Computed values

When Y2N (space group R-3m) is calculated with r²SCAN, the mass that the first step takes up as Cu is 33.1 %. We ran r2SCAN+rVV10 on R-3m Bi(0001) on Fddd RuGa2(001) and found that its shortest distance across is 2.69 Å and its interface dipole is -0.145 eV. We ran r2SCAN+rVV10 with HSE06 band edges on zircon-type HfSiO<sub>4</sub>(101) covered by tetragonal InGaSb<sub>2</sub>(100) [zincblende (110)] and found that its valence offset (film less substrate) is 3.59 eV and its conduction offset (film less substrate) is -3.59 eV. When Fm-3m MgS(100) on Fm-3m SrO(100), fit 2 is calculated with r2SCAN+rVV10 with HSE06 band edges, the valence offset (film less substrate) is 0.357 eV and the conduction offset (film less substrate) is -0.584 eV. When a film of antifluorite Rh<sub>2</sub>P(111) on trigonal HfSe<sub>2</sub>(0001) is calculated with r2SCAN+rVV10 (remark: this method failed a lab check: work of separation), the work of separation is 1.16 J/m². When orthorhombic Cs<sub>2</sub>Se<sub>3</sub>(010) covered by rock-salt MgO(100) is calculated with r2SCAN+rVV10 with HSE06 band edges, the valence offset (film less substrate) is -1.46 eV and the conduction offset (film less substrate) is 3.60 eV. When P6222 TaGe2(10-10) on Im-3m W(110) is calculated with r2SCAN+rVV10, the work of separation is 4.36 J/m², the shortest distance across is 2.47 Å and the contact potential is -0.932 eV. We ran r2SCAN+rVV10 on a film of tetragonal TiAl<sub>3</sub>(112) on cubic HfO<sub>2</sub>(110) and found that its shortest distance across is 1.96 Å and its interface dipole is 2.01 eV. We ran r2SCAN+rVV10 on a film of cubic GaSb(110) on cubic Cu<sub>3</sub>TaS<sub>4</sub>(110) and found that its work of separation is 0.638 J/m², its shortest distance across is 2.43 Å and its interface dipole is 0.254 eV. When the In(101)–baddeleyite-structured ZrO<sub>2</sub>(111) interface is calculated with r2SCAN+rVV10 (remark: this method failed a lab check: a work of adhesion's change between two substrates), the work of separation is 0.550 J/m², the work of adhesion (at most twice the metal's surface energy) is 0.550 J/m² and the contact angle is 86.4 degrees. We ran r2SCAN+rVV10 on monolayer MoSSe (S side down) on TiTe2 and found that its unrelaxed work of separation is 0.277 J/m², its spacing is 3.51 Å, its work function of the contact is 5.03 eV and its change of vacuum level on adding the sheet is -0.700 eV. We ran HSE06+SOC on the Si/Si<sub>1−x</sub>Ge<sub>x</sub> (x = 0.5) heterojunction grown on Si<sub>0.5</sub>Ge<sub>0.5</sub>(001) and found that its electron barrier from the first layer into the second is 0.440 eV, its hole barrier from the first layer into the second is -0.268 eV, its calculated first layer's gap is 0.793 eV and its calculated second layer's gap is 0.965 eV. In the lab, the interface of Si with Si0.5Ge0.5 shows a conduction band offset of 130 meV (Si0.5Ge0.5's edge is the higher, film, strained, on Si0.75Ge0.25 buffer, error 60 meV, in situ x-ray photoemission) and a valence band offset of 240 meV, or 0.24 eV (Si0.5Ge0.5's edge is the higher, film, strained, on Si0.75Ge0.25 buffer, error 60 meV, in situ x-ray photoemission). When a film of tetragonal FeNi(101) on cubic LaS(100) is calculated with r2SCAN+rVV10, the work of separation is 2.18 J/m², the shortest distance across is 2.49 Å and the contact potential is 2.94 eV. When TaN/InAlP<sub>2</sub>(001) is calculated with r2SCAN with HSE06 band edges (remark: this method failed a lab check: a barrier's change between two contacts on one III–V crystal; this method failed a lab check: a barrier's change between two nitrides or other such compounds on Si or Ge), the electron barrier is 1.46 eV and the hole barrier is 0.775 eV. When a film of fcc Au(111) on orthorhombic Ba<sub>2</sub>ZnBi<sub>2</sub>(010) is calculated with r2SCAN+rVV10 (remark: this method failed a lab check: work of separation), the work of separation is 1.27 J/m². We ran r2SCAN+rVV10 with HSE06 band edges on hexagonal YCuO<sub>2</sub>(11-20) covered by hexagonal MoS<sub>2</sub>(0001) and found that its valence offset (film less substrate) is -0.240 eV and its conduction offset (film less substrate) is -2.72 eV. When Pm-3m NbIr3(110) on Imma Ca3GeO(121) is calculated with r2SCAN+rVV10 with HSE06 band edges (remark: this method failed a lab check: a barrier's change between two metals on one substrate), the electron barrier is 0.750 eV and the hole barrier is -0.141 eV. We ran r2SCAN+rVV10 on a film of tetragonal TiAlN<sub>2</sub>(110) [rock salt (100)] on cubic TiN(100), fit 2 and found that its work of separation is 3.65 J/m², its shortest distance across is 1.97 Å and its contact potential is -0.310 eV. When cubic GaP(110) covered by tetragonal AlInP<sub>2</sub>(100) [zincblende (110)] is calculated with r2SCAN+rVV10 with HSE06 band edges, the valence offset (film less substrate) is -0.0589 eV and the conduction offset (film less substrate) is -0.0846 eV. We ran r2SCAN+rVV10 with HSE06 band edges on P63/mmc MoS2(0001) on P63mc GaN(0001)A and found that its valence offset (film less substrate) is 1.90 eV and its conduction offset (film less substrate) is 0.144 eV. When KTa0.25Nb0.75O3/BaTiO3 on Ba0.5Pb0.5Hf0.25Sn0.75O3(001) is calculated with a dielectric-dependent hybrid+SOC (remark: this method failed a lab check: barrier for electrons), the electron barrier from the first layer into the second is 0.282 eV. We ran r2SCAN+rVV10 on P63/mmc Zn(0001) on Pm-3m SrMg(100) and found that its work of separation is 1.37 J/m², its shortest distance across is 2.63 Å and its contact potential is 0.846 eV. We ran r2SCAN+rVV10 with HSE06 band edges on C2/m Nb2Se(001) on I-42d MgGeAs2(110) (remark: this method failed a lab check: a barrier's change between two metals on one substrate) and found that its electron barrier is 1.21 eV and its hole barrier is 0.300 eV. When monolayer MoS<sub>2</sub> on a Mo(100) electrode is calculated with r2SCAN+rVV10 with HSE06 band edges (remark: the sheet didn't stay whole; this method failed a lab check: a barrier's change between two contacts, against spectra), the electron barrier is 0.729 eV and the hole barrier is 1.35 eV. When a film of cubic YSb(100) on fcc Cu(100), fit 3 is calculated with r2SCAN+rVV10, the work of separation is 1.85 J/m², the shortest distance across is 2.55 Å and the contact potential is -0.527 eV. When La<sub>3</sub>CS<sub>2</sub> (space group Fddd) is calculated with r²SCAN, the energy of formation is -1.73 eV per atom. We ran r2SCAN+rVV10 on a film of trigonal ZrTe<sub>2</sub>(0001) on tetragonal CdAs<sub>2</sub>(100) (remark: this method failed a lab check: work of separation) and found that its work of separation is 0.329 J/m². When P42/n Zr3Si(100) on Pm-3m LaPb3(100) is calculated with r2SCAN+rVV10, the work of separation is 2.27 J/m², the shortest distance across is 2.82 Å and the contact potential is -0.673 eV. When a film of hexagonal MgB<sub>2</sub>(0001) on cubic ZrO<sub>2</sub>(111) is calculated with r2SCAN+rVV10, the shortest distance across is 1.53 Å and the interface dipole is 1.53 eV. We ran r2SCAN+rVV10 on a film of orthorhombic InS(010) on rhombohedral KPrTe<sub>2</sub>(0001) and found that its work of separation is 0.292 J/m², its shortest distance across is 3.25 Å and its interface dipole is 2.48 eV. When amorphous La<sub>0.8</sub>Zr<sub>0.2</sub>O<sub>1.6</sub> on a GaN substrate is calculated with r2SCAN with hybrid band edges (remark: a learned potential made the glass; this method failed a lab check: barrier for electrons), the electron barrier is 1.88 eV. We ran r2SCAN+rVV10 with HSE06 band edges on the 2D heterostructure SnS/GeI<sub>2</sub> (remark: this method failed a lab check: barrier for holes) and found that its hole barrier from the lower sheet into the upper is -1.19 eV.